DFT results

Calculations on the H interstitial in GaP (charge 0, spin 1/2, about C3v symmetry, nucleus: P with 4 Ga at 2.36 to 2.37 Å, 2.37 Å from the atom with the most spin, mean of 3 alike) with r²SCAN on HSE06 geometries (remark: this charge is never the stable one; the isotropic part lacks core polarization) yield an isotropic hfcc a(³¹P) of 79.2 MHz and a ³¹P anisotropic hyperfine coupling constant b (A∥ = a + 2b) of 11.5 MHz.
Calculations on P incorporated on the Si sublattice next to C incorporated on the N sublattice in β-N₄Si₃ [P6₃/m, no. 176] (charge -1, spin 1/2, on the N site with 3 Si at a mean 1.74 Å, about Cs symmetry, nucleus: P with 1 C at 1.71 Å and 3 N at 1.73 to 1.82 Å, part of the defect and with the most spin) with r²SCAN on HSE06 geometries (remark: this charge is never the stable one; the isotropic part lacks core polarization) yield an isotropic hfcc a(³¹P) of 2903 MHz and a ³¹P anisotropic hyperfine coupling constant b (A∥ = a + 2b) of 112 MHz.